DFT results

| formula | symmetry | system | functional | remark | initial-state Ge 2p BE shift vs. pristine bulk (one atom at 2.4 Å from the defect center, lower-valued of 2 distinct environments there) [eV] | initial-state Ge 2p core-level shift (CLS, binding-energy scale) from pristine bulk for one atom in the shell 2.4 Å from the defect center, higher in value of the shell's 2 site classes [eV] | initial-state Ge 2p core-level binding-energy shift relative to the perfect crystal, averaged over 2 atoms 2.8 Å from the defect center [eV] | Ge 2p XPS binding energy shift from the pristine host (initial-state approximation, one atom 3.5 Å away from the defect center) [eV] | initial-state Ge 2p core-level binding-energy shift relative to the perfect crystal, averaged over 2 atoms 3.8 Å from the defect center [eV] | initial-state Ge 2p core-level binding-energy shift relative to the perfect crystal, averaged over 2 atoms 3.9 Å from the defect center [eV] |
|---|---|---|---|---|---|---|---|---|---|---|
| diamond-cubic Ge | Fd-3m | S on Ge's site next to interstitial F, at the measured lattice, charge -1 | DFT-r2SCAN | such values missed their lab check; one k-point can split like atoms by about 0.3 eV | -0.97 | 0.19 | 0.16 | -0.08 | -0.33 | -0.40 |